Computed values

Calculations on the (110) cubic cobalt monogermanide surface (NSP calculation) with r2SCAN yield an E_vac − EF of 4.89 eV.
Calculations on the (010) Mg5Au4Ge surface in C2/m with r2SCAN yield an E_vac − EF of 4.04 eV.
Calculations on the (112) Ti5Al2Sn surface in I4/mmm with r2SCAN yield an E_vac − EF of 4.06 eV.
With r2SCAN, we obtain for the (11-20) BaAu5 surface in P6/mmm an E_vac − EF of 4.24 eV.
Calculations on the (21-32) V5Si3N surface in P63/mcm with r2SCAN yield an E_vac − EF of 4.21 eV.
With r2SCAN, we obtain for the (101) L10 VPt surface an E_vac − EF of 4.71 eV.
With r2SCAN, we obtain for the (11-1) Mn8FeNi9Al18 surface in C2/m an E_vac − EF of 4.74 eV.
Calculations on the (101) SrMg4Ag surface in Pmma with r2SCAN yield an E_vac − EF of 3.06 eV.
With r2SCAN, we obtain for the (20-1) Tb2PdGe2 surface in C2/m an E_vac − EF of 3.14 eV.
Calculations on the (001) PrZnAl surface in C2/m with r2SCAN yield an E_vac − EF of 2.97 eV.
Calculations on the (001) surface of CaScPd2 in P4/mmm with r2SCAN yield an E_vac − EF of 2.28 eV.
Calculations on the (103) surface of SrCu2Ge2 in I4/mmm with r2SCAN yield an E_vac − EF of 3.63 eV.
Calculations on the (112) surface of LaMg2Pd in Cmcm with r2SCAN yield an E_vac − EF of 3.46 eV.
Calculations on the (210) Ir2Si surface in Pnma with PBEsol yield an E_vac − EF of 5.12 eV.
Calculations on the (100) Cr3Si-type Mo3Al surface with r2SCAN yield an E_vac − EF of 4.28 eV.
With PBEsol, we obtain for the (110) Heusler YPd2Sn surface an E_vac − EF of 3.52 eV.